Computed values

Ge7S2Te5 [Cm], neutral Ge vacancy (site 1 of 7), 56-atom cell, from the pure elements; r²SCAN; ΔE_f: 0.16 eV
triclinic BBiS₄Sr [#2], V_Sr⁰, 28-atom supercell, elemental reference states; GGA-PBEsol; ΔE_f: 5.94 eV
orthorhombic Ni₇Pt₃ [#25]; GGA-PBEsol; electronic density of states near the Fermi level (within about 0.2 eV): 1.598 states/eV per atom; spin polarization near E_F: -59.78 %; arithmetic mean of the Voigt and Reuss shear moduli: 91.20 GPa; Young's modulus (Voigt–Reuss–Hill average): 242.8 GPa; maximum local spin moment: 0.710 μ_B; Poisson's ratio (Voigt–Reuss–Hill average): 0.331
orthorhombic ordered ScSe₀.₇₅S₀.₂₅ [#65], Cl_Se (site 2 of 2), on 1 of 12 sublattice sites; HSE; electronic density of states near the Fermi level (within about 0.4 eV): 0.388 states/eV per atom